* single quintuple layer of Ga₂S₂Se in the α-In₂Se₃ type with S-Ga-S-Ga-Se atomic sheets from the bottom, initialized polar with the tetrahedrally coordinated metal underneath the octahedrally coordinated one, then relaxed: DFT (PBEsol) (remark: not checked against measurements) lattice constant 3.654 Å, geometric thickness (between the outermost planes of atomic centers) 6.00 Å, height of the middle anion above the metals' mean 0.351 Å, out-of-plane 2D polarisation (positive upwards) -10.36 pC/m, electrostatic potential difference (top vacuum minus bottom vacuum) -1.170 V
* Al₂O₃ on In₃GaZn₂O₈ (both amorphous), O vacancy with added H (charge +3; 1.2 Å into the amorphous In3GaZn2O8 from the interface; nearest its centre are H at 0.0 Å, O at 1.0 Å and O at 1.9 Å) in a stack: PBEsol on HSE06 geometries (remark: atoms' shifts narrowly missed their lab check; one small model of the interface; includes a wider rearrangement of the stack; atoms move off their sites; the passivant doesn't stay bonded at the defect) defect-induced initial-state ΔEB(O 1s) for one atom at a distance of 1.0 Å from the defect center 1.77 eV, defect-induced initial-state ΔEB(O 1s) for one atom at a distance of 1.9 Å from the defect center 0.37 eV, defect-induced initial-state ΔEB(Al 2p) for one atom at a distance of 2.4 Å from the defect center 1.70 eV, defect-induced initial-state ΔEB(In 3d) for one atom at a distance of 2.7 Å from the defect center 0.69 eV, defect-induced initial-state ΔEB(Zn 2p) for one atom at a distance of 2.7 Å from the defect center 0.43 eV, defect-induced initial-state ΔEB(O 1s) for one atom at a distance of 2.8 Å from the defect center 0.91 eV
* the reaction Cu(P(CH3)3)(acac)(g) + 7 AlH(CH3)2(g) → CuAl2(s) + Al(acac)(CH3)2(g) + 4 Al(CH3)3(g) + P(CH3)3(g) + 7/2 H2(g), acac: acetylacetonate: ωB97M-V with measured sublimation enthalpies and rev-vdW-DF2's formation energy of the solid (remark: this method missed its lab check) ΔH(298 K) of reaction -5.76 eV
* Ru(dmpd)2 adsorbed on Ru(10-15) precovered with 5.9 CO per nm², 1.69 nm² cell, dmpd: 2,4-dimethylpentadienyl: r2SCAN+rVV10//rev-vdW-DF2 (remark: the same calculation in rev-vdW-DF2 missed its lab check on clean surfaces; an adsorbed state may be short-lived; it binds differently on the clean surface) adsorption energy difference from the bare surface (positive if weaker) 1.19 eV
* elementary step TaBr₅* → TaBr₄* + Br* on the Br-precovered (7.2 per nm²) Al-terminated Al₃Ta(110) surface, A = 1.4 nm²: rev-vdW-DF2 (remark: this method missed its lab check on clean surfaces' barriers; the layer has a lower arrangement that the search missed; the surface itself rearranges; the layer rearranges into a higher form than its reference, and a lower one may exist; may include a further rebuilding of the surface; only an estimate, as no saddle converged) transition-state level on the energy profile, with the gas-phase reactant as zero 0.47 eV
* gaseous VO(OiPr)3, name: triisopropoxooxovanadium: G0W0@ωB97X-D3(BJ)//ωB97X-D3(BJ) (remark: not checked against measurements) binding energy of the occupied level numbered 19 from the HOMO, degenerate sets counted once 24.4 eV, binding energy of the occupied level numbered 20 from the HOMO, degenerate sets counted once 27.5 eV, binding energy of the occupied level numbered 21 from the HOMO, degenerate sets counted once 30.0 eV
* diamond-cubic Ge [Fd-3m], S on Ge's site next to interstitial O, at the measured lattice, charge +1, spin 1/2, about C1 symmetry, nucleus: Ge with 4 Ge at 2.44 to 2.45 Å, 3.94 Å from the atom with the most spin: PBEsol on HSE06 geometries (remark: the isotropic part lacks core polarization) isotropic ⁷³Ge hyperfine constant -19.1 MHz, uniaxial part (A∥ − A_iso)/2 of the Ge-73 hyperfine tensor -0.95 MHz
* clean TiN(100), one impact of a neutral 25 eV Xe atom, polar angle 0°, impact parameter 1.08 Å relative to the outermost N and 1.12 Å relative to Ti 0.2 Å below the top, 0 K, depth referenced to the highest host atom (negative above): r2SCAN molecular dynamics (remark: one trajectory, not a mean) projectile depth after 60.6 fs -1.07 Å, projectile depth after 102.7 fs -0.50 Å, projectile depth after 175.7 fs -1.32 Å, projectile depth after 198.1 fs -1.98 Å, projectile depth after 216.1 fs -2.60 Å, projectile depth after 250.6 fs -3.90 Å